Computed values

1. AgAuZn<sub>4</sub> (C2/m, No. 12): r2SCAN meta-GGA R(450 nm) 68 %, R(550 nm) 68 %, R(633 nm) 72 %, R(650 nm) 73 %